Simulation summary

GFN1-xTB (tight binding) gives ordered Si$_{0.125}$Ge$_{0.875}$ in P-43m a v$_{t}$ (polycrystal) of 2.749 km/s and a Debye characteristic temperature from elastic data of 316.4 K.
PET-OMAD-S+D3(BJ) (machine-learned potential) gives ordered SrSe$_{0.25}$S$_{0.75}$ in Pm-3m a v$_{t}$ (polycrystal) of 2.834 km/s and a Debye characteristic temperature from elastic data of 314.8 K.
GGA-PBEsol gives Rb$_{2}$O$_{6}$IBr in R3m a v$_{t}$ (polycrystal) of 1.828 km/s and a Debye characteristic temperature from elastic data of 229.8 K.
rigid-ion Morse (force field) predicts that MnNi3Ti2O8 in R-3m has a v$_{t}$ (polycrystal) of 3.929 km/s and a Debye characteristic temperature from elastic data of 589.9 K.
MACE-MPA-0 (machine-learned potential) gives InAl2GaO6 in Cm a v$_{t}$ (polycrystal) of 3.760 km/s and a Debye characteristic temperature from elastic data of 557.6 K.
SevenNet-0 (machine-learned potential) predicts that Mn3NiTi2O8 in R-3m (remark: not the ground state) has a v$_{t}$ (polycrystal) of 3.198 km/s and a Debye characteristic temperature from elastic data of 473.1 K.
EAM (force field) gives Pd5Au3 in I4/mmm a v$_{t}$ (polycrystal) of 1.617 km/s and a Debye characteristic temperature from elastic data of 218.2 K.
MACE-MPA-0 (machine-learned potential) predicts that Ti3InO6 in R3 has a v$_{t}$ (polycrystal) of 3.235 km/s and a Debye characteristic temperature from elastic data of 482.7 K.
MACE-MPA-0+D3(BJ) (machine-learned potential) predicts that Na$_{2}$TaNbO$_{6}$ in R3 has a v$_{t}$ (polycrystal) of 2.833 km/s and a Debye characteristic temperature from elastic data of 399.8 K.
GGA-PBE gives CuAu-ordered InGaP2 in P-4m2 a v$_{t}$ (polycrystal) of 2.992 km/s and a Debye characteristic temperature from elastic data of 345.3 K.
GGA-PBEsol gives LiCa$_{3}$MgB$_{3}$N$_{6}$ in R-3m a v$_{t}$ (polycrystal) of 4.285 km/s and a Debye characteristic temperature from elastic data of 624.2 K.
GGA-PBEsol gives ordered In$_{0.25}$Ga$_{0.75}$Sb in P-43m (remark: doubtful) a v$_{t}$ (polycrystal) of 1.729 km/s and a Debye characteristic temperature from elastic data of 186.1 K.